DFT results

HISS predicts that the orthorhombic Ge4La2PdRh (110) surface (Amm2, orthorhombic) (7.7 Å film) has a calculated VBM–CBM gap of 0.00 eV.
hybrid DFT (HSE06) gives the (001) surface of CrP4 (C2/c) (10.6 Å film) (remark: doubtful) a calculated VBM–CBM gap of 0.00 eV.
HISS+SOC predicts that IrRhNi2 (I-4m2) has a calculated VBM–CBM gap of 0.00 eV.
hybrid DFT (HSE06) predicts that δ-WN (P-6m2) has a calculated VBM–CBM gap of 0.00 eV.
hybrid DFT (HSE06) predicts that the orthorhombic Ge6TaTi2 (001) surface (C222, orthorhombic) (6.7 Å film) has a calculated VBM–CBM gap of 0.00 eV.
hybrid DFT (HSE06) gives a thin (110)-oriented layer of MnRhZr2 (about 11 Å thick, with Fe for the outermost Mn) a calculated VBM–CBM gap of 0.00 eV.
PBE0 predicts that orthorhombic AgAlCd2S4 (Ama2, orthorhombic) has a calculated VBM–CBM gap of 2.64 eV.
HSE03+SOC predicts that the (110) surface of TaWCr2 (Fm-3m) (8.6 Å film) has a calculated VBM–CBM gap of 0.00 eV.
CAM-B3LYP predicts that Sc4TeSe3Cl4 (Fmm2) has a calculated VBM–CBM gap of 4.66 eV.
DFT-PBEsol predicts that orthorhombic Ga5Ge (Cmmm, orthorhombic) has a calculated VBM–CBM gap of 0.00 eV.
HISS gives the trigonal O6SrTa2 (11-20) surface (P-31m, trigonal) (7.9 Å film) a calculated VBM–CBM gap of 6.65 eV. Measurements on bulk O6SrTa2 (orthorhombic, Pnma) find a band gap of 4.4 eV.
HISS gives the monoclinic Al3Pt2Sr2 (001) surface (C2/m, monoclinic) (12.9 Å film) a calculated VBM–CBM gap of 0.00 eV.
DFT (r2SCAN) gives Sc4Ni5Zn (P4/mmm) a calculated VBM–CBM gap of 0.00 eV.
DFT-PBEsol predicts that the hexagonal Cu6InSn (11-20) surface (P-6m2, hexagonal) (8.1 Å film) has a calculated VBM–CBM gap of 0.00 eV.
hybrid DFT (HSE06) predicts that the cubic FeIr2Mg (110) surface (Fm-3m, cubic) (6.4 Å film) has a calculated VBM–CBM gap of 0.00 eV.
HISS+SOC gives the (11-20) surface of HgP2 (Cm) (10.0 Å film) a calculated VBM–CBM gap of 0.00 eV.
r2SCAN+SOC predicts that Pd3AgTe (P21/m) has a calculated VBM–CBM gap of 0.00 eV.
HSEsol predicts that the tetragonal MoSn5 (100) surface (I4/mcm, tetragonal) (7.1 Å film) has a calculated VBM–CBM gap of 0.00 eV.
DFT-PBEsol gives Pd2Mn3Ni2 (Fmm2) (remark: doubtful) a calculated VBM–CBM gap of 0.00 eV.
hybrid DFT (HSE06) gives the hexagonal Rh3Ru4 (0001) surface (P6_3/m, hexagonal) (4.3 Å film) a calculated VBM–CBM gap of 0.00 eV.
hybrid DFT (HSE06) predicts that the cubic AlCuIrTi (110) surface (F-43m, cubic) (10.7 Å film) has a calculated VBM–CBM gap of 0.00 eV.
HSE12s predicts that a two-dimensional structure of monoclinic Br2FKSn (P2_1/m, monoclinic) (2 layers) has a calculated VBM–CBM gap of 3.76 eV.
optB88-vdW predicts that the (11-20) surface of SrBi2O6 (P-31m) (5.6 Å film) has a calculated VBM–CBM gap of 0.92 eV. In the lab, bulk SrBi2O6 (P-31m) shows an optical gap of 1.93 eV (diffuse reflectance).
AM05 predicts that trigonal Ba2S3Sr (P-3m1, trigonal) has a calculated VBM–CBM gap of 2.29 eV.